According to DFT-HSE06, a neighbouring Fe_Mo + O_S defect pair in a free-standing 2H-MoS2 monolayer has a most stable charge with Fermi level in mid gap of 0.00 e, a highest stable charge of 1 e and a lowest stable charge of -1 e.
According to rev-vdW-DF2, interstitial Nb inside the layer in free-standing monolayer 2H-WS2 has a most stable charge with Fermi level in mid gap of 0.00 e.
According to r²SCAN+rVV10, a single Nb atom adsorbed on a suspended 2H-WSe2 monolayer has a most stable charge with Fermi level in mid gap of 0.00 e.
At the r²SCAN+rVV10 level, Fe substitutional at the Te site of freestanding single-layer 2H-MoTe2 shows a most stable charge with Fermi level in mid gap of 0.00 e.
According to DFT-HSE06, C on N's site beside a vacancy of N in free-standing monolayer h-BN has a most stable charge with Fermi level in mid gap of 0.00 e, a highest stable charge of 1 e and a lowest stable charge of -1 e.
At the DFT-HSE06 level, an adatom of Cl on free-standing monolayer SnO shows a most stable charge with Fermi level in mid gap of -1 e, a highest stable charge of 1 e and a lowest stable charge of -1 e.
At the DFT-HSE06 level, the Ar_{i} defect in disilicon dinitride oxide in Cmc2_1 (Δμ_i = 0 for all elements, relative to the elemental phases) (remark: a lower state may be missing; not checked against measurements) shows a most stable charge with Fermi level in mid gap of 0.00 e.
At the DFT-HSE06 level, B on O's site in α-Al2O3 in R-3c (with the pure elements as reservoirs) (remark: not checked against measurements) shows a most stable charge with Fermi level in mid gap of 3 e and a formation energy with Fermi level at valence band top (charge +3) of -1.63 eV.
According to dielectric-dependent range-separated hybrid r²SCAN, In on P's site in free-standing monolayer phosphorene has a most stable charge with Fermi level in mid gap of 0.00 e, a highest stable charge of 0.00 e and a lowest stable charge of -1 e.
At the rev-vdW-DF2 level, palladium interstitial embedded in the layer of an unsupported 2H-MoSe2 monolayer shows a most stable charge with Fermi level in mid gap of 0.00 e.
At the DFT-HSE06 level, an adatom of Cl on the Se face of free-standing Janus 2H-WSSe monolayer shows a most stable charge with Fermi level in mid gap of -1 e, a highest stable charge of 0.00 e and a lowest stable charge of -1 e.
According to r²SCAN+rVV10, the Ni adatom on freestanding monolayer β-antimonene has a most stable charge with Fermi level in mid gap of 0.00 e.
According to r²SCAN+rVV10, an adatom of Al on the S face of free-standing Janus 2H-MoSSe monolayer has a most stable charge with Fermi level in mid gap of 1 e.
At the r²SCAN with HSE06 band edges level, the Cr_{i} defect in cubic strontium titanium oxide (Δμ_i = 0 for all elements, relative to the elemental phases) (remark: a lower state may be missing; not checked against measurements) shows a most stable charge with Fermi level in mid gap of 3 e.